Calculated properties

* Ca<sub>2</sub>PaN<sub>3</sub> in C2/c, neutral vacant N site: r2SCAN with the RPA's correction V_N formation energy (RPA-corrected) 4.29 eV
* SrHfN2 in P4/nmm, neutral N vacancy: r2SCAN with the RPA's correction V_N formation energy (RPA-corrected) 3.80 eV
* Zr<sub>3</sub>ON in R-3, neutral vacant N site: r2SCAN with the RPA's correction V_N formation energy (RPA-corrected) 3.45 eV
* Li<sub>2</sub>HfN<sub>2</sub> in P-3m1, neutral vacant N site: r2SCAN with the RPA's correction V_N formation energy (RPA-corrected) 4.77 eV